{"formula": "beta-gallium(III) oxide", "case": "Be-for-Ga substitution neighboring an O vacancy defect (Be_Ga–Vac_O), Ga site with 4 O neighbours at a mean 1.84 Å and O site with 3 Ga neighbours at a mean 1.91 Å, magnetic moment 1 μ_B at q = 0 and 0 μ_B at q = -1, metastable configuration at q = -1", "xc": "HISS", "remark": "one charge is never the lowest (negative U); the host also self-traps holes; such barriers missed their lab check, and real ones can be far lower", "ΔEb for hole capture, q = -1 (classical, from potential energy curves along the configuration coordinate) [eV]": 1.05}
{"formula": "monoclinic HfO2", "sg": "P21/c", "case": "Ti on Hf's site next to interstitial N, net spin 0 μB at charge +1 and 1 μB at charge 0, in a metastable form at charge +1", "xc": "HSE06", "remark": "one charge is never the lowest (negative U); such barriers missed their lab check, and real ones can be far lower", "classical electron capture barrier at charge +1 from the configuration coordinate diagram [eV]": 1.56, "Marcus barrier for conduction-band electron capture by the +1 charge state [eV]": 1.43}
{"formula": "alpha-aluminum oxide", "case": "F-for-O substitution neighboring an O vacancy defect (F_O–Vac_O), M_tot = 1 μ_B at q = +2, M_tot = 0 μ_B at q = +1", "xc": "HSE06", "remark": "the pair isn't bound at some charges; such barriers missed their lab check, and real ones can be far lower", "classical electron capture barrier at charge +2 from the configuration coordinate diagram [eV]": 1.66, "Marcus barrier for conduction-band electron capture by the +2 charge state [eV]": 1.21, "ΔEb for hole capture, q = +1 (classical, from potential energy curves along the configuration coordinate) [eV]": 0.58, "Marcus barrier for hole capture in charge state +1 [eV]": 0.58}
{"formula": "4H-silicon carbide", "case": "Y-for-Si substitution (Y_Si), at the k site of Si, total magnetic moment 1 μ_B for q = 0 and 0 μ_B for q = -1", "xc": "r2SCAN", "remark": "from an extrapolated curve; such barriers missed their lab check, and real ones can be far lower", "ΔEb for hole capture, q = -1 (classical, from potential energy curves along the configuration coordinate) [eV]": 0.12}